Au6Ag5Ge (space group Immm), neutral Ag-on-Au antisite (next to 6 Ag, 4 Au and 2 Ge), 36-atom cell by r2SCAN+SOC → density of states N(E) averaged over approximately EF ± 0.4 eV 0.298 states/eV per atom
VMoSi (10-10) (space group P-62m, no. 189), 17.2 Å film by DFT-PBEsol → E_surf 2.8 J m⁻²